* tetragonal BeZnSi2As4 [I-4]: r²SCAN static permittivity 11.6
* CaZnOS [P63mc]: r²SCAN static permittivity 10.3
* orthorhombic Sr2MgSbAs [Cmc21]: r2SCAN and r2SCAN+rVV10 static permittivity 13.8
* monoclinic FeInGaF6 [C2]: r2SCAN+U and HSE06 static permittivity 13.7
* rhombohedral Y2AgF7 [R-3m]: r²SCAN static permittivity 9.4
* monoclinic Pd2AuF8 [C2/m]: r2SCAN and HSE06 static permittivity 6.7
* monoclinic La4Al2O9 [P21/c]: r²SCAN static permittivity 15.1
* triclinic Ca4GeN4 [P-1]: r²SCAN static permittivity 16.1
* triclinic Cs2Hg3Sn2S8 [P-1]: r2SCAN and r2SCAN+rVV10 static permittivity 11.0
* orthorhombic Sb2Se3 [Pnma]: r2SCAN and r2SCAN+rVV10 static permittivity 72.6; vs measured: static permittivity = 110 (approximate, at 10 GHz)
* orthorhombic La2O2(O2) [Amm2]: r²SCAN static permittivity 16.3
* CaTiW(PO4)3 [Cc]: r2SCAN+U and HSE06 static permittivity 8.1
* monoclinic Sr2ScNbO6 [C2/m]: r²SCAN static permittivity 41.3
* Sr2IrTaO6 [C2/m]: r²SCAN static permittivity 19.3
* orthorhombic BaYAgTe3 [Cmcm]: r2SCAN and r2SCAN+rVV10 static permittivity 15.5
* triclinic FeSc2TiO6 [P1]: r2SCAN+U and HSE06 static permittivity 21.0